DFT results

compound; space group; method; remark; highest phonon wavenumber at q = 0 (without LO–TO splitting) [cm-1]
AgMnS2; R3m; SevenNet-l3i5 (machine-learned potential); without LO-TO splitting; 287
trigonal In3Al3As5Sb; P3m1; PET-MAD-S 1.6 (machine-learned potential); without LO-TO splitting; 374
tetragonal TiIr4Al3; P4/mmm; PET-OMat-S (machine-learned potential); without LO-TO splitting; 403
trigonal KZnInCl6; P312; SevenNet-0 (machine-learned potential); without LO-TO splitting; 242
trigonal Pb3SrTa2O9; P-3m1; SevenNet-l3i5 (machine-learned potential); without LO-TO splitting; 833
rhombohedral CdZn6Se7; R3m; Stillinger-Weber (force field); without LO-TO splitting; 333
orthorhombic Hf3Cr2In3; Immm; MACE-MPA-0 (machine-learned potential); "not the ground state; doubtful: it relaxed to a cell whose proportions differ from the given one's by over 8%; without LO-TO splitting"; 226
trigonal Ba3P2O2S6; P-3m1; MACE-MPA-0 (machine-learned potential); without LO-TO splitting; 1024